Simulation summary

r²SCAN+rVV10 gives BrCl₈Np₂ in C2/m a nearest neighbours (Np–Cl) of 2.46 Å and a nearest neighbours (Np–Br) of 2.92 Å.

r²SCAN+U gives CuNi₂O₂₄P₆Ti₃ in P1 a nearest neighbours (P–O) of 1.48 Å, a nearest neighbours (Ti–O) of 1.85 Å, a nearest neighbours (Cu–O) of 1.90 Å and a nearest neighbours (Ni–O) of 2.05 Å.

r²SCAN+rVV10 gives the copper tungsten telluride Cu₂WTe₄ in P-42m a bulk modulus of 25 GPa.

r2SCAN meta-GGA predicts that the Ca-Pd-Sn compound Ca₃Pd₄Sn₂ in C2/m has a field gradient Vzz (Sn) of 13.9 ×10²¹ V/m² and a field gradient's asymmetry (Sn) of 0.20.

r²SCAN+U gives NiO₆PbTe in P-31c an electron density of states mass of 0.25 m_e, an effective density of conduction states at 300 K of 3.2e+18 per cm³, a distance to the next conduction band of its spin of 1.62 eV, a hole mass of 3.9 m_e, a hole density of states mass of 7.9 m_e and an effective density of valence states at 300 K of 5.6e+20 per cm³.

r2SCAN meta-GGA predicts that the Mg-Ag-Ga compound MgAg₂Ga₄ in Imm2 has a resistivity times mean free path along worst axis of 12.1 ×10⁻¹⁶ Ω m².

r2SCAN meta-GGA predicts that the Ru-Au-Al compound Ru₂AuAl₃ in Cmmm has a unscreened plasma energy of free electrons of 4.20 eV, a least unscreened plasma energy over polarisations of 3.86 eV, a sunlight absorbed by an opaque piece of 50 %, a daylight through a 10 nm film of 27 % and a mean interband ε2 from 800 to 2500 nm of 19.

r2SCAN meta-GGA gives the dysprosium cobalt silicide Dy₂Co₃Si₅ in C2/c a states at the Fermi level of 0.32 per eV per atom.

r2SCAN meta-GGA gives the calcium nickel zinc phosphide Ca₂Ni₄ZnP₃ in P-4m2 a formation energy of -0.79 eV/atom.

r²SCAN+rVV10 gives the tin iodide SnI₂ in C2/m an elastic constant (C44) of 6.0 GPa, an elastic constant (C55) of 12.7 GPa, an elastic constant (C66) of 13.1 GPa, an elastic constant (C15) of -0.6 GPa, an elastic constant (C25) of -2.2 GPa and an elastic constant (C35) of -1.4 GPa.

r2SCAN meta-GGA gives Th3As2N2 in C2/m a volume of 22.6 Å³/atom.

r2SCAN meta-GGA gives the lithium lanthanum molybdenum oxide LiLaMo₂O₈ in I-4 a mean electron effective mass of 4.10 m_e.

r2SCAN meta-GGA gives Pd6Cu5Ga in Cmmm a mean Bader charge (Pd) of -0.31 e, a mean Bader charge (Cu) of 0.24 e and a mean Bader charge (Ga) of 0.70 e.

r2SCAN meta-GGA predicts that the strontium rhodium titanium oxide Sr₂RhTiO₆ in Fm-3m has a unscreened plasma energy of free electrons of 2.22 eV, a lowest plasmon of 0.94 eV, a width of clear window above plasmon of 1.33 eV, a sunlight absorbed by an opaque piece of 77 %, a daylight through a 10 nm film of 82 % and a mean interband ε2 from 800 to 2500 nm of 0.17.

r2SCAN meta-GGA gives the Y-Ni-Au compound Y₂NiAu in Amm2 a unscreened plasma energy of free electrons of 4.11 eV, a least unscreened plasma energy over polarisations of 3.16 eV, a lowest plasmon of 12.38 eV, a plasmonic quality −ε1/ε2 at 633 nm of 0.23, a sunlight absorbed by an opaque piece of 38 % and a daylight through a 10 nm film of 28 %.

r2SCAN meta-GGA gives the Mg-Ag-In compound Mg₂Ag₃In in C2/c a plasma frequency of 5.63 eV, a rms Fermi velocity of 9.64 ×10⁵ m/s, a resistivity times mean free path of 16.2 ×10⁻¹⁶ Ω m², a lowest plasma frequency of 5.14 eV, a highest plasma frequency of 5.93 eV and a resistivity times mean free path along best axis of 15.3 ×10⁻¹⁶ Ω m².